First-principles data

Q: What does GGA-PBEsol give for body-centered cubic Au (111) (film thickness 17.8 Å)?
A: The density of states within about 0.2 eV of the Fermi level is 0.306 states/eV per atom.

Q: What does GGA-PBEsol give for body-centered cubic Ta (110) (film thickness 9.4 Å)?
A: The density of states within about 0.2 eV of the Fermi level is 1.327 states/eV per atom.